Simulation summary

Q: What does r2SCAN with spin–orbit coupling give for electrons in Y2CrN4 (P21/m)?
A: The maximum S²σ/τ at 300 K is 7.4 ×10¹⁰ W/(m K² s), the maximum S²σ/τ at 600 K is 17 ×10¹⁰ W/(m K² s) and the maximum S²σ/τ at 900 K is 26 ×10¹⁰ W/(m K² s).

Task: estimate the r2SCAN+rVV10 result for MgPSeS2 (C2/m) (evaluated at temperature T = 300 K).
Answer: median mean free path of heat-carrying phonons 65 nm, κ-weighted median phonon speed 3.1 km s⁻¹ and median heat-carrier lifetime 19 ps